Simulation summary

interstitial H in amorphous In-Ga-Zn-O with an In:Ga:Zn atomic ratio of 2:1:2, 161-atom model no. 2; HSE06 (relaxed in HSE06) (remark: a learned potential made the glass; not checked against measurements; the RPA puts such levels lower in energy); transition level below conduction band (+1/-1, between each charge's most stable site, counting only the hydride at -1) -1.00 eV; transition level below conduction band (+1/-1, between each charge's most stable site) -0.80 eV
interstitial molecular O2 in amorphous indium gallium oxide (In:Ga = 1:1), site bordering a void, geometry at charge 0: spin-triplet O2, one O without metal bonds, the other with d(O–In) = 2.44 Å; DFT-HSE06 (remark: a learned potential made the glass; not checked against measurements, and a related check on crystals missed; one site in one model); transition level below conduction band (0/-2) 0.81 eV; transition level below conduction band (0/-1) 1.12 eV; transition level below conduction band (-1/-2) 0.51 eV
a-In-Ga-O (In:Ga = 1:5) containing an O_i defect, site mean; DFT-HSE06 (remark: a learned potential made the glass; not checked against measurements, and a related check on crystals missed; the RPA puts such levels lower in energy); transition level below conduction band (0/-2) 1.35 eV
oxygen vacancy in amorphous In–Zn–O (In:Zn = 5:1), O environment 3In + 1Zn, 3-site mean; DFT-HSE06 (remark: a learned potential made the glass; not checked against measurements; the RPA puts such levels lower in energy; leaves out sites that trap nothing; some of its traps are shallow in r2SCAN, and may ionise in a larger cell); transition level below conduction band (+2/0) -0.80 eV; transition level below conduction band (+2/0, after any downhill hop at each charge) -0.92 eV; transition level below conduction band (+2/0, with both charges kept at one site) -0.42 eV
interstitial O in amorphous In-Ga-Zn oxide (In:Ga:Zn = 2:3:1), at a site where it rests at charge 0 as a peroxide ion, with O bonded to Ga at 1.93 Å, In at 2.18 Å, In at 2.41 Å, and O bonded to Ga at 2.04 Å, Ga at 2.25 Å; HSE06 (relaxed in HSE06) (remark: a learned potential made the glass; not checked against measurements, and a related check on crystals missed; one site in one model); transition level below conduction band (0/-1) 0.96 eV; transition level below conduction band (-1/-2) 1.52 eV; transition level above valence band (0/-2) 1.60 eV; transition level above valence band (0/-1) 1.88 eV; transition level above valence band (-1/-2) 1.33 eV
nitrogen incorporated in place of oxygen in an amorphous In-Zn-O network (In-to-Zn ratio of 1 to 5), substitution at O sites coordinated to 1 In and 3 Zn, mean of 3 sites; DFT-HSE06 (remark: a learned potential made the glass; not checked against measurements, and a related check on crystals missed; the RPA puts such levels lower in energy); transition level below conduction band (+1/-1) 0.72 eV
a-In2O3 with interstitial O, at a site where it relaxes in charge state 0 to a peroxide ion, with O–In bonds of 2.22, 2.28 and 2.34 Å on one O and 2.15 and 2.51 Å on the other; DFT-r2SCAN (remark: a learned potential made the glass; not checked against measurements, and a related check on crystals missed; a single hole may be bound too weakly; one site in one model); transition level below conduction band (0/-1) 0.08 eV; transition level below conduction band (-1/-2) 0.41 eV; transition level above valence band (0/-1) 1.02 eV; transition level above valence band (-1/-2) 0.68 eV
O-site N dopant in low-density a-InGaZnO4 (4.75 g/cc), on a host O site, original nearest neighbours Ga (1.86 Å), Ga (1.89 Å) and In (2.23 Å); DD-PBE0 (remark: a learned potential made the glass; not checked against measurements, and a related check on crystals missed; a single hole may be bound too weakly; one site in one model; includes a lasting rearrangement of the glass); transition level below conduction band (+1/0) 1.40 eV; transition level above valence band (+1/0) 2.86 eV